Computed values

Mg2TaN3, (100) slab, t_film ≈ 10 Å, surface ∥ parent {11-20}_hex by HSE06 => valence band maximum below the vacuum level 5.4 eV
In2S3 (Pbam), sheet, 1 layer by rVV10 => valence band maximum below the vacuum level 6.6 eV
Hf3S2SeTe3 (P31m), sheet, 3 layers by r2SCAN+rVV10 => valence band maximum below the vacuum level 4.9 eV
CaTlI3 (P2_1/m), atomically thin sheet, thickness of 2 layers by HSE06 => valence band maximum below the vacuum level 6.4 eV
LiSeAsS (Cm), (010) surface, 5.3 Å film by TASK => valence band maximum below the vacuum level 5.3 eV
GaBr2, (001) film, about 10 Å thick, with I for the outermost Br by HSE06 => valence band maximum below the vacuum level 6.8 eV
Mg2Zn3S3Te2 (R3m), (11-20) surface, 4.1 Å film by HSE06 => valence band maximum below the vacuum level 6.6 eV
Mn2CoO6 (C2/m), atomically thin sheet, thickness of 2 layers by HSE06+D3(BJ) (remark: not the ground state) => valence band maximum below the vacuum level 9.4 eV
In5GaTeSe5, neutral Te-on-Se antisite (Te(Se)) (site 2 of 5) in a sheet, calculated in a cell of 36 atoms by PBEsol => valence band maximum below the vacuum level 5.6 eV
BaAu2Si(1 1 0) slab (I4_1/amd), 3.8 Å slab by LDA => valence band maximum below the vacuum level 3.7 eV
InGeS3 (C2/m), atomically thin sheet, thickness of 2 layers by MS-PBEl => valence band maximum below the vacuum level 5.6 eV
PtSn2Nb2S10 (Cm), sheet, 1 layer by rVV10 => valence band maximum below the vacuum level 6.2 eV
Hf3Zr2S4Se6 (Cm), atomically thin sheet, layer count 1 by EV93 => valence band maximum below the vacuum level 5.5 eV
Ag2InBS4(1 0 0) slab (I-4), 11.1 Å slab by HSE06 => valence band maximum below the vacuum level 5.7 eV
PdF4, (100) slab, approx. thickness 12 Å, Br instead of the outermost F by r²SCAN => valence band maximum below the vacuum level 7.8 eV
MgPb2S2Se (P3m1), (11-20) surface, 6.1 Å film by r2SCAN+rVV10 => valence band maximum below the vacuum level 4.8 eV
HgZn4S3Te2(11-20) slab (R3m), 6.1 Å slab by HSE06 => valence band maximum below the vacuum level 6.2 eV
KLiS(11-20) slab (P6_3/mmc), 8.3 Å slab by BEEF-vdW => valence band maximum below the vacuum level 4.4 eV
Rb2Li2PbO4(0 1 0) slab (C2/m), 3.4 Å slab by HSE06 => valence band maximum below the vacuum level 4.6 eV
Y2Sc3GaN6(1 0 0) slab (C2/m), 6.9 Å slab by vdW-DF2 => valence band maximum below the vacuum level 3.4 eV
InGa5Se2S4 (Cm), atomically thin sheet, thickness of 2 layers by r2SCAN+D3(BJ) (remark: doubtful) => valence band maximum below the vacuum level 6.2 eV
Li2EuGeS4(1 0 0) slab (I-42m), 16.2 Å slab by HSE06 => valence band maximum below the vacuum level 5.9 eV
InBr2 (Pnna), (001) surface, 5.2 Å film by HISS => valence band maximum below the vacuum level 7.4 eV
Ag2Zn2TeO6(0 1 0) slab (C2/m), 4.6 Å slab by N12-SX => valence band maximum below the vacuum level 5.9 eV